First-principles data

We ran r²SCAN on HSE06 geometries on the Ge–vacancy complex (GeGa–VGa) in GaN (gallium mononitride) (-1 charge state, S = 1/2, symmetry close to Cs) and found that its net spin magnetization summed over all Ga sites is -0.02 electrons, its net spin magnetization summed over all Ge sites is 0.00 electrons and its net spin magnetization summed over all N sites is 1.02 electrons.
When the gas-phase electron-impact dissociative ionization InOBr + e⁻ → InO⁺ (weakly bound complex) + Br + 2e⁻ is calculated with B2GP-PLYP-D3(BJ)//ωB97X-D3(BJ) (remark: not checked against measurements), the thermochemical onset at 0 K is 11.67 eV.